DFT results

With optB88-vdW//rev-vdW-DF2, we obtain for the reaction Mo(CH2CHCH2)Cp(CO)2* + H* → Mo(CH2CHCH2)(CO)2* + CpH* on Mo(111) (remark: the same calculation in rev-vdW-DF2 missed its lab check; the path may rise further; the barrier may be far too high, as the path may not begin at the reactant's lowest pose; only an estimate, as no saddle converged) an activation barrier from the separately adsorbed reactants of 1.61 eV. Calculations on the reaction Al(N(CH3)2)* + H* → Al* + HN(CH3)2* on Al/Cu-terminated η2-CuAl(001) (axes b < c < a) with r2SCAN+rVV10//rev-vdW-DF2 (remark: the same calculation in rev-vdW-DF2 missed its lab check; the saddle is only one stage's, and another may be higher; a lower path, on which other bonds change too, may exist; DFT didn't follow the whole path) yield an activation barrier from the separately adsorbed reactants of 1.69 eV. With optB88-vdW//rev-vdW-DF2, we obtain for the reaction Rh(C2H4)2(acac)* + H* → Rh(C2H4)2* + Hacac* on Rh(111) precovered with 10.2 H per nm² (1.57 nm² cell, Hacac: acetylacetone (enol), acac: acetylacetonate) (remark: the same calculation in rev-vdW-DF2 missed its lab check on clean surfaces' barriers; only an estimate, as no saddle converged) an activation barrier from the separately adsorbed reactants of 1.06 eV. With rev-vdW-DF2, we obtain for the reaction Ru(CH3)Cp(CO)2* + H* → RuCp(CO)2* + CH4* on Ru(0001) precovered with 10.1 H per nm² (1.59 nm² cell) (remark: this method missed its lab check on clean surfaces' barriers; the search may have missed a lower arrangement of the layer) an activation barrier from the separately adsorbed reactants of 1.17 eV.